According to PBE, KLiPdBr₄ (space group Pmmm, #47) has an average electron effective mass of 0.71 mₑ. According to PBE+D3(BJ), ordered AlTe₀.₂₅Se₀.₂₅S₀.₅ (space group R3m, #160) has an average electron effective mass of 0.44 mₑ.